Simulation summary

## Hg4SSe3 (P3m1)
PET-OMat-S (machine-learned potential) results
shear modulus (Hill average): 14.79 GPa
Young's modulus (Hill average): 39.78 GPa
elastic constant C11: 63.67 GPa
elastic constant C12: 35.73 GPa
elastic constant C13: 28.89 GPa
elastic constant C33: 70.48 GPa

## Hf2TiS6 (C2/m)
r2SCAN+D3(BJ) results
hole mass (harmonic mean over directions): 0.691 m_e

## BaSr2Ti3O9 (P-3m1)
PBE results
mean electron effective mass: 0.58 m_e

## Mo2S3Se, 2D sheet, strained +2% along both in-plane axes
PBE results
mean electron effective mass: 0.44 m_e